1. As<sub>4</sub>Te<sub>3</sub>SeCl<sub>4</sub> in P1, no. 1: r2SCAN+D3(BJ) energy of formation -0.38 eV per atom
2. HgZnTe<sub>2</sub> in P3m1, no. 156: r2SCAN energy of formation -0.35 eV per atom
3. BaP<sub>2</sub>O<sub>6</sub> in P-31m, no. 162: r2SCAN energy of formation -2.47 eV per atom
4. RuCu<sub>2</sub>Ag in F-43m, no. 216: HSE06 energy of formation 0.46 eV per atom